{"formula": "CoNi6Zn", "sg": "P4/mmm", "xc": "r2SCAN", "magnetic moment at the Co site [μB]": 2.10, "magnetic moment at the Zn site [μB]": -0.04}
{"formula": "C14H12CuN6NiO2", "sg": "C2/c", "xc": "r2SCAN+rVV10", "magnetic moment at the Cu site [μB]": 0.69}
{"formula": "Co2Pt3Zn", "sg": "P4/mmm", "xc": "r2SCAN", "magnetic moment at the Co site [μB]": 2.23}
{"formula": "CrCo5Al6", "sg": "Cmmm", "xc": "r2SCAN", "magnetic moment at the Cr site [μB]": 2.80}
{"formula": "UEu₂K₄Ge₄O₁₆", "sg": "#2", "xc": "r2SCAN", "magnetic moment at the Eu site [μB]": 5.92}
{"formula": "TiMo3N4", "sg": "Pm-3m", "xc": "r2SCAN", "magnetic moment at the Ti site [μB]": -0.04}
{"formula": "CoCeP", "sg": "#109", "xc": "r2SCAN", "magnetic moment at the Ce site [μB]": 0.60, "magnetic moment at the Co site [μB]": -0.74}
{"formula": "VCs₄Cl₆", "sg": "#128", "xc": "r2SCAN+U+rVV10", "magnetic moment at the V site [μB]": 2.51}